{"formula": "perovskite KTaO3 with 2 Nb for Ta in 8 formula units", "case": "one quasi-random cell, stress-free, space group Cm", "xc": "r²SCAN+rVV10", "remark": "not checked against measurements", "effective CN of Nb atoms": 5.7, "maximum displacement of niobium atoms from their ideal sites [angstrom]": 0.11, "average Ta bond length [angstrom]": 1.991, "shortest Ta–ligand distance [angstrom]": 1.948, "effective CN of Ta atoms": 6, "maximum displacement of tantalum atoms from their ideal sites [angstrom]": 0.05}